Computed values

compound; symmetry; functional; remark; result
Co3AsTe4; I-42m; DFT (PBEsol); -; magnetic moment per atom 0.02 μB/atom
ZnCsSb; P-6m2; HSE06 hybrid DFT; without LO-TO splitting; highest optical phonon frequency at Γ 197 1/cm